Calculated properties

When gaseous GeMe2F2 (name: difluorodimethylgermane) is calculated with binary-encounter-Bethe (BEB) theory on G0W0 levels//ωB97X-D3(BJ) (remark: not checked against measurements), the k_ion (Maxwellian electrons, kBT = 2 eV) is 7.8e-17 m³/s, the k_ion (Maxwellian electrons, kBT = 3 eV) is 9.8e-16 m³/s, the k_ion (Maxwellian electrons, kBT = 5 eV) is 9e-15 m³/s and the k_ion (Maxwellian electrons, kBT = 10 eV) is 6e-14 m³/s.

We ran r2SCAN+rVV10 on one H2O molecule in amorphous MgAl2O4 (at one cell's bottleneck, centred 1.09 Å from the nearest atom of the undisturbed glass, closest contact H to O 1.47 Å, at the transition state) (remark: a learned potential made the glass; bonds of the glass change; for the intact gas, which may also react with the glass; the gas reacts beyond the saddle) and found that its harmonic wavenumber ν̃ of the highest-frequency guest mode in a rigid glass matrix is 3230 1/cm, its 2nd highest guest harmonic frequency in the frozen-host approximation is 2880 1/cm, its harmonic vibrational frequency of the guest's 3rd highest mode with the glass atoms frozen is 1670 1/cm, its 4th highest harmonic normal-mode frequency of the gas species with the glass network fixed is 1120 1/cm, its 5th highest harmonic normal-mode frequency of the gas species with the glass network fixed is 970 1/cm and its 6th highest harmonic normal-mode frequency of the gas species with the glass network fixed is 650 1/cm.

We ran B3LYP-D4/C-PCM on the first transition state in the aqueous cleavage of the Si-Si bond of SiF2-Si on an edge of a ten-atom cage cut from silicon and capped with H, as on a (100) face (a cluster model of silicon) by water (helped by NH3) (3 further explicit waters, etchant at 1 mol/L, associative path; at this point: Si-O forms) and found that its Si–Si(leaving group) distance is 2.346 Å, its magnitude of the imaginary wavenumber is 124 1/cm, its interatomic distance r(Si-O) for the developing bond is 2.335 Å and its bond angle between the attacking and departing groups is 86 °.

When an In atom (with a share of the trapped electrons; neighbours O at 2.09, 2.22, 2.27 and 2.29 Å; nearest metal In at 2.86 Å; 2.52 Å from the defect) at interstitial H (charge -1; as a hydroxyl; nearest metals In at 2.5 Å, In at 2.6 Å, In at 2.8 Å, In at 3.0 Å and In at 3.3 Å) in In-Ga-O in the amorphous phase (In:Ga at. ratio 3:1) is calculated with LAK on r2SCAN geometries (remark: such values missed their lab check, which had only other elements; a learned potential made the glass; it may ionize in a larger cell; metals trap two of the electrons, and in HSE06 such forms are almost never as stable as charge +1), the indium-115 quadrupolar coupling C_Q is -284 MHz and the electric field gradient asymmetry parameter is 0.52.

When the TS of the ligand exchange VCl4(g) + Al(C2H5)3(g) → V(C2H5)Cl3(g) + Al(C2H5)2Cl(g) (doublet-state reaction) is calculated with ωB97X-D3(BJ), the magnitude of the imaginary wavenumber is 53 1/cm, the Hirshfeld charge of the first reactant fragment is 0.21 e and the α minus β electron population on the first reactant's atoms is 0.99.

We ran r2SCAN with HSE06 band edges on a W_C center in Si2CN4 (space group Aea2) (remark: spin-orbit coupling matters here, and is left out; less sure for a partly filled d or f shell; the host's gap may be too narrow) and found that its (-/2-) charge transition level above the VBM is 3.86 eV and its (-/2-) charge transition level below the CBM is 1.92 eV.

We ran r2SCAN+rVV10 on Na/Au(100) (single adatom) and found that its adatom–surface-atom exchange energy is 0.574 eV.

We ran r2SCAN molecular dynamics on one impact of a neutral 25 eV Kr atom on Cl-passivated 2×1 Si(100) surface with each dimer atom capped by a single Cl (perpendicular incidence, target point 0.1 Å from the highest Si, line 0.75 Å from Cl lying 1.9 Å above the top and 0.10 Å from Si lying at the top, substrate at 0 K) (remark: one trajectory, not a mean) and found that its Kr projectile depth at deepest penetration (from the topmost host atom, positive downward) is -0.40 Å, its shortest distance reached between the projectile and any chlorine atom is 1.92 Å, its shortest distance reached between the projectile and any silicon atom is 2.50 Å, its energy of the most energetic Si recoil in the target is 2.00 eV and its energy of the most energetic Cl recoil in the target is 13.60 eV.

When wz-GaN:Li,Ti with 8.33% Li and 16.7% Ti as percentages of all cation sites (σ = 0, Ga36Ti8Li4N48 SQS (one configuration), lowest path found for P reversal of 48 f.u., no constraint on the path) is calculated with HSE06 on r2SCAN+rVV10 geometries (remark: not checked against measurements), the transition-state energy for polarization switching, relative to the initial polar state is 73.4 meV per formula unit.

We ran r2SCAN ΔSCF on HSE06 geometries on an O atom (bonded to 2 Si at 1.60 to 1.62 Å with an angle of 131°; 5.0 Å from the defect's centre; 2.5 Å into the amorphous SiO2 from the SiO2/Hf0.5Zr0.5O2 interface nearest the channel's lower face) at an O vacancy (charge +2; 0.9 Å into the amorphous Hf0.5Zr0.5O2 from the SiO2/Hf0.5Zr0.5O2 interface nearest the channel's lower face) in a stack of Hf0.5Zr0.5O2/SiO2 on Si(001) (remark: atoms' shifts narrowly missed their lab check; one small model of the interface; includes a wider rearrangement of the stack; atoms move off their sites) and found that its EB(O 1s) − mean EB(O 1s, interior of defect-free a-SiO2 on the upper channel face) is -0.01 eV.

We ran harmonic transition-state theory on rev-vdW-DF2 on the loss of one O atom from adsorbed HCOOH to the Rh(211) surface, leaving CHOH* and O*, at a CO precoverage of 9.4 per nm² (surface cell area 1.07 nm²) (remark: this method missed its lab check on clean surfaces' barriers; the barrier may be too high, as the path starts above the reactants' lowest state) and found that its log10 of the forward rate coefficient in s⁻¹ at 200 °C is -8.5, its log10 of the forward rate coefficient in s⁻¹ at 300 °C is -5.0, its log10 of the forward rate coefficient in s⁻¹ at 400 °C is -2.5, its log10 of the reverse rate constant in s⁻¹ at 300 °C, per site at unit coverages is 4.4 and its decadic logarithm of the reactive sticking coefficient at 300 °C in the absence of blocking by the layer is -15.5.

We ran r2SCAN+rVV10 on a surface O atom (bonded to 3 Ti, and to Ta of the adsorbate; 0.5 Å below the adsorbate-free surface's top heavy atom) beside the adsorbed product of the step Ta(NMe2)5 → Ta(NMe2)4* + NMe2* on clean anatase-TiO2(101) slab (adsorbate coverage of 0.86 per nm²) (remark: the product may have lower forms) and found that its O-Ti bond length (min) is 1.96 Å, its max. O-Ti bond distance is 2.24 Å and its O–Ta bond length to the adsorbate is 2.46 Å.

When the etch step (*N)2(*NH)SiF + FNO(g) → (*N)2SiF2 + *NH(NO) (FNO breaking the Si-N back bond (to *NH)) on β-Si3N4(0001) with 6.0 F and 6.0 NH per nm² (1.50 nm² cell) is calculated with RPBE//r2SCAN+rVV10 (remark: r2SCAN+rVV10 missed its lab check on barriers; a lower path may exist), the activation barrier relative to the adsorbed reactants is 1.86 eV, the ΔE‡ measured from the separated reactants is 1.94 eV, the backward barrier from a reaction intermediate is 0.13 eV and the overall activation energy (maximum energy increase from any state to any subsequent state) is 1.94 eV.

When an O atom (bonded to 1 In and 2 Ga; 3.49 Å from the defect) at an O vacancy holding one H (charge +1; as H on metal; the missing O was bonded to 1 In, 1 Ga and 1 Zn; nearest metals Ga at 1.8 Å, In at 2.1 Å, Zn at 2.3 Å, Ga at 3.1 Å and In at 3.7 Å) in amorphous mixed oxide of indium, gallium and zinc in the atomic proportions 3:2:1 is calculated with DFT (r2SCAN) (remark: such values missed their lab check; a learned potential made the glass), the C_Q(¹⁷O) is 3.70 MHz and the electric field gradient asymmetry parameter is 0.58.

We ran r2SCAN on HSE06 geometries on a Mn_Ga-Sc_Ga pair in wurtzite GaN (space group P6_3mc) (charge +1, spin 3/2, about Cs symmetry, nucleus: Ga with 4 N at 1.93 to 1.97 Å, 3.19 Å from the atom with the most spin, mean of 2 alike) (remark: the isotropic part lacks core polarization; in a test radical the isotropic part was over 25% off the all-electron value) and found that its isotropic hyperfine parameter a(⁶⁹Ga) is 32.4 MHz and its b(⁶⁹Ga) (axial hf term, A∥ = a + 2b) is 2.15 MHz.

We ran DFT (PBEsol) on monoclinic (P21/c) HfO2 with Sc on 9.38% of the cation sites and V on 9.38% of the cation sites (stress-free, one quasi-random Hf26Sc3V3O64 cell) (remark: not checked against measurements) and found that its energy relative to the polar o-phase (Pca2_1) is -46.9 meV per formula unit.

We ran r2SCAN on r2SCAN+rVV10 geometries on a C atom (bonded to 3 H and N; one of 2 alike) of intact adsorbed SiH3(NMe2) on pristine CoSi2(111) terminated by a complete Si–Co–Si triple layer (adsorbate coverage of 0.91 per nm²) (remark: at best metastable, as a reacted form is lower) and found that its net Bader charge of the carbon atom in the ground state is 0.24 e, its C Bader charge (core-hole state, incl. hole charge) is -0.83 e and its adsorbate Bader electron gain in the core-hole state (overstates charge transfer) is 0.36.

When the reaction Cl* → Cl(g) (desorption of a radical) at a surface C atom on diamond(001)-2×1 with H on all other surface sites (C-H at a neighbouring site, 1.01 nm² periodic surface cell) is calculated with r2SCAN+rVV10, the length of the C-Cl bond to be cleaved, before cleavage is 1.82 Å.

We ran LAK on r2SCAN geometries on a Ga atom (neighbours O at 1.80, 1.82 and 1.84 Å; nearest metal Zn at 2.66 Å; 2.26 Å from the defect) at an O vacancy holding one H (charge 0; as H on metal; the missing O was bonded to 2 Ga and 1 Zn; nearest metals Ga at 1.7 Å, Zn at 2.0 Å, Ga at 2.3 Å, Zn at 3.2 Å and Ga at 3.3 Å) in amorphous mixed oxide of indium, gallium and zinc in the atomic proportions 1:3:6 (remark: not checked against measurements; a learned potential made the glass; the isotropic part lacks core polarization; this form is never the stable one in HSE06) and found that its ⁶⁹Ga Fermi-contact hyperfine constant is 622 MHz, its principal ⁶⁹Ga hyperfine coupling constant of smallest magnitude is 560 MHz, its ⁶⁹Ga hyperfine principal value (intermediate in magnitude) is 566 MHz and its principal ⁶⁹Ga hyperfine coupling constant of largest magnitude is 740 MHz.

When the reaction Y-O-H* + AlMe3 → Y-O-AlMe2* + CH4 (next cycle's ligand exchange; following O-H* + YCp3 → O-Y(C5H5)2* + CpH and then O-Y(C5H5)2* + H2O → O-Y(C5H5)(OH)* + CpH and then O-Y(C5H5)(OH)* + H2O → O-Y(OH)2* + CpH; the grafted Y is bonded to three O and one OH of the surface) on low-cristobalite SiO2(101) carrying 4.9 single (Q³) SiOH groups per 100 Å² (1.63 nm² supercell) is calculated with r2SCAN+rVV10 (remark: a surface group had already gained or lost an atom, unlike in the equation; the starting fragment isn't quite the equation's), the TS bond length of the new H-C bond is 1.44 Å, the TS bond length of the new Al-O bond is 1.79 Å, the TS bond length of the scissile O-H bond is 1.24 Å, the TS bond length of the scissile Al-C bond is 2.15 Å and the transition-state ν_imag (lower bound) is 1292 1/cm.

We ran optB88-vdW//rev-vdW-DF2 on SiHI2 on tetragonal MoSi2(112), Si-terminated, precovered with N(CH3)2 (4.0 nm⁻²) (surface cell area 1.24 nm²) (remark: the same calculation in rev-vdW-DF2 missed its lab check on clean surfaces; the surface itself rearranges) and found that its ΔEf (vs. HI(g), SiH4(g), H2(g)) is -1.63 eV.

When the Rh(001)/P4mm-PbZr0.5Ti0.5O3(001)/Rh(001) junction in short circuit (17 cation layers thick, (Zr,Ti)O2-terminated, ordered alloy, fcc Rh electrodes strained to the film, abrupt single-domain model) is calculated with PBEsol with a finer k-mesh on r2SCAN+rVV10 geometries (remark: the same calculation in r2SCAN+rVV10 missed its lab check; the electrode is strained by up to 6.0%; includes any change in the interface's bonding), the change in electron Schottky barrier height on polarization reversal (P away from minus toward the electrode) is 0.86 eV.

We ran RPBE//rev-vdW-DF2 on the dissociation of adsorbed SiCl2CH2CHCH2 into adsorbed CH2CHCH2 and SiCl2 on Ni/Si-terminated NiSi(010) (lattice parameters b < a < c) (remark: the saddle has no imaginary mode on a rigid slab) and found that its activation barrier relative to the adsorbed reactant is 1.20 eV.

We ran hybrid DFT (HSE06) on interstitial Co in ceria (CeO2) (space group Fm-3m) (with the pure elements as reservoirs) (remark: a lower state may be missing; a hybrid suits this metal reservoir poorly; not checked against measurements) and found that its defect formation energy E^f for a mid-gap Fermi level is -0.65 eV, its ground-state defect charge for EF − EV = Eg/2 is 2 e, its formation energy in the +4 charge state with the Fermi level at the valence band maximum is -5.69 eV, its formation energy in the +2 charge state with the Fermi level at the valence band maximum is -4.28 eV and its formation energy in the +1 charge state with the Fermi level at the valence band maximum is -1.09 eV.

We ran optB88-vdW//rev-vdW-DF2 on the reaction Ir(MeCp)* + O* → Ir* + cyclo[C(CH3)CH(O)CHCHCH]* on Ir(100) (remark: the same calculation in rev-vdW-DF2 missed its lab check; the saddle is only one stage's, and another may be higher; DFT didn't follow the whole path) and found that its activation energy relative to the separately adsorbed reactants is 2.49 eV.

When a Ga atom (bonded to 4 O; 3.28 Å from the defect) at an O vacancy holding one H (charge -1; as H on metal; the missing O was bonded to 2 In and 1 Zn; nearest metals In at 1.8 Å, In at 1.9 Å, Zn at 2.2 Å, Ga at 3.3 Å and Zn at 3.5 Å) in InGaZnO4 (amorphous, quench rate = 3 K/ps) is calculated with DFT (r2SCAN) (remark: not checked against measurements; a learned potential made the glass; it may ionize in a larger cell; metals trap two of the electrons, and in HSE06 such forms are almost never as stable as charge +1; without the cell's charged background, about 0.2 eV higher per unit of positive charge; with the core hole its sign may differ), the Ga 1s binding energy shift in the initial-state approximation, relative to the Ga mean in the pristine film is -0.02 eV and the change in the atom's initial-state Ga 1s binding energy on introducing the defect is -0.02 eV.

We ran DD-PBE0 on HSE06 geometries on an Al_La-Y_La pair in A-La2O3 (charge +1, spin 1/2, about C1 symmetry, nucleus: La with 7 O at 2.37 to 2.87 Å, 2.58 Å from the atom with the most spin) (remark: a lower, rearranged state exists; the isotropic part lacks core polarization) and found that its isotropic part of the ¹³⁹La hyperfine tensor is -16.6 MHz and its b(¹³⁹La) (A∥ = a_iso + 2b) is -1.48 MHz.

We ran r2SCAN+rVV10 on a gain peak (mostly the symmetric C-H stretch of CH3 bonded to C) in the infrared difference spectrum (after less before, reacting groups only, field normal to the surface, 20 cm-1 line width) of the step AlMe2(OiPr) → AlMe(OiPr)* + Me* on pristine Ru(0001) slab (cell area 1.0 nm²) (remark: not checked against measurements; the product may have lower forms) and found that its IR band strength gained per cell, quoted for a single line with the same peak height is 7.8 km/mol.

When the band of the C-H stretch of CH3 bonded to N (the highest in wavenumber of 3 such; 3 modes per cell) at the reacting site after the step Hf(NMe2)4 → Hf(NMe2)3* + NMe2* on bare buckled-dimer Ge(100)-p(2×2) surface (cell area 1.3 nm²) is calculated with r2SCAN+rVV10 (remark: the product may have lower forms), the ω_harm (intensity-weighted mean) is 2971 1/cm, the anharmonic frequency (Morse estimate) is 2835 1/cm and the ν̃_harm with H replaced by ²H is 2191 1/cm.

When a Zn atom (bonded to 4 O at 1.95 to 2.05 Å) in Ga-Zn-O in the amorphous phase (Ga:Zn at. ratio 1:5) (quenched sample no. 4, free of defects) is calculated with LAK on r2SCAN geometries (remark: such values missed their lab check; a learned potential made the glass), the C_Q (e²qQ/h) of ⁶⁷Zn is -15.7 MHz.

When a shorted capacitor of polar (Pca21) HfO2 (001) between Ti-ended TiN(111) electrodes (8 cation planes thick, rock-salt TiN strained to fit the film, abrupt single-domain model, polarization counted from cubic fluorite, with 1/2 O removed and 1/2 F added for each outermost cation at its top interface, polarized away from the top interface) is calculated with PBEsol on r2SCAN+rVV10 geometries (remark: not checked against measurements), the out-of-plane electric field E_film (negative if opposed to the polarization P) is -0.2 MV/cm.

We ran DD-PBE0 on HSE06 geometries on B on N's site next to B on N's site in h-BN (space group P63/mmc) (at the measured lattice, charge +1, spin 1/2, about Cs symmetry, nucleus: B with 1 N at 1.33 Å and 2 B at 1.56 to 1.57 Å, 1.56 Å from the atom with the most spin) and found that its isotropic hyperfine parameter a for ¹¹B is -8.52 MHz, its ¹¹B anisotropic hyperfine constant b (A∥ = a + 2b) is 6.22 MHz, its nuclear quadrupole coupling constant of ¹¹B is -4.08 MHz and its net unpaired spin inside the atomic Voronoi polyhedron is 0.131 electrons.